DFT results

| Crystal | Symmetry | Method | Result |
|---|---|---|---|
| Ga15In2Zn2 | R-3m, #166 | DFT (r2SCAN) | absolute value of the nuclear quadrupole coupling constant of indium 80.6 MHz; frequency of the uppermost In NQR line 13.4 MHz |
| ScCuSrS3 | Cmcm, #63 | DFT (r2SCAN) | absolute value of the nuclear quadrupole coupling constant of copper 4.68 MHz; frequency of the uppermost Cu NQR line 2.59 MHz; electric field gradient V_zz at Sc 0.76 ×10²¹ V/m²; asymmetry parameter η of the Sc EFG tensor 0.13; absolute value of the nuclear quadrupole coupling constant of scandium 4.05 MHz; frequency of the uppermost Sc NQR line 0.867 MHz |